Ba2Cl2O2Zn [C2/m] by HSE -> volume 23.6 Å³/atom